Formula  Symmetry  Case  Method  Remark  Result  observed
Cu4BP  P4/mmm  on the lattice of Ni4BP  SCAN  -  density of states within about 0.2 eV of the Fermi level 0.356 states/eV per atom  -
SnSi3CGe3  P3m1, No. 156  -  PBEsol+SOC  -  density of states within about 0.2 eV of the Fermi level 0.061 states/eV per atom  -
ZrAuGa  F-43m, No. 216  -  DFT (LDA)  -  volume 19.6 Å³ per atom  -
Rb2Na2SeTe  P4mm  -  DFT-PBEsol  -  mean electron effective mass 0.22 electron masses  -
Y3RuAl3Sn2  P-62m, No. 189  -  hybrid DFT (HSE06)  doubtful: it includes the strain energy of another functional's geometry  formation energy -0.81 eV per atom  -
GeSiC2  P-6m2  at 3 GPa  mTASK  -  calculated band gap 2.19 eV  -
MgPt2Ni  Cmmm, No. 65  -  DFT-PBEsol  without LO-TO splitting  highest zone-center phonon frequency 340 cm⁻¹  -
AcCuTeO6  P312, No. 149  -  SevenNet-l3i5+D3(BJ) (machine-learned potential)  -  lowest optical phonon at the zone centre (negative if imaginary) 92.74 cm⁻¹  -
MgCd2S2Te  P3m1  -  GW (G0W0 from PBE)  -  calculated band gap 0.79 eV  -
NaKPdH2  I4mm, No. 107  -  PET-OMAD-S (machine-learned potential)  -  formation energy -0.23 eV per atom  -
Zr4SnC2Sb  P-6m2, No. 187  -  DFT-PBEsol  -  elastic constant C33 245.7 GPa; elastic constant C44 104.4 GPa; Poisson's ratio (Hill average) 0.282; longitudinal speed of sound in a polycrystal 5.640 km/s; transverse speed of sound in a polycrystal 3.105 km/s; elastic Debye temperature 396.5 K  -
Zn3NCl2I  Pm  -  MACE-MPA-0+D3(BJ) (machine-learned potential)  -  shear modulus (Hill average) 15.56 GPa; Young's modulus (Hill average) 40.46 GPa; Poisson's ratio (Hill average) 0.300; longitudinal speed of sound in a polycrystal 3.492 km/s; transverse speed of sound in a polycrystal 1.866 km/s; elastic Debye temperature 222.6 K  -
SrAc2S2H4  I4/mmm  -  r2SCAN+D3(BJ)-ATM  -  hole mass (harmonic mean over directions) 0.477 m_e  -
Al4NSb3  I-42m, No. 121  uniaxially strained by +1.5% along [110]  r2SCAN+SOC  -  calculated smallest direct gap 0.526 eV  -
NaBrCl2  P63/mmc  -  PET-MAD-S 1.6 (machine-learned potential)  without LO-TO splitting  highest zone-center phonon frequency 279 cm⁻¹  -
Hf3MoSi2  Cmmm, No. 65  -  DFT (r2SCAN)  -  density of states within about 0.2 eV of the Fermi level 0.642 states/eV per atom  -
Ba4Y3BiO10  P1, No. 1  -  DFT (r2SCAN)  -  volume 20.5 Å³ per atom  -
Cd2MgSTe2  P3m1, No. 156  -  PBEsol+D3(BJ)  -  hole mass (harmonic mean over directions) 0.234 m_e  -
MgO  P3m1  on the lattice of ZnO  hybrid DFT (HSE06)  -  calculated band gap 5.24 eV  unstrained MgO (Fm-3m): band gap = 7.8 eV (direct)
SnZrCl6  R-3  -0.8% uniaxial strain along [0001]  PET-MAD-S 1.6 (machine-learned potential)  without LO-TO splitting  highest zone-center phonon frequency 323 cm⁻¹  -
CdZn3Te2S2  Amm2, No. 38  -  Stillinger-Weber (force field)  -  bulk modulus 77 GPa  -
Co3GeAl2  P4/mmm, No. 123  -  DFT (r2SCAN)  -  net magnetic moment 0.27 μB per atom  -
Ta3Mo5  Amm2  -  r2SCAN+SOC  -  density of states within about 0.2 eV of the Fermi level 0.522 states/eV per atom  -
LaNaOS  P4/nmm, No. 129  -  DFT (r2SCAN)  -  volume 19.9 Å³ per atom  -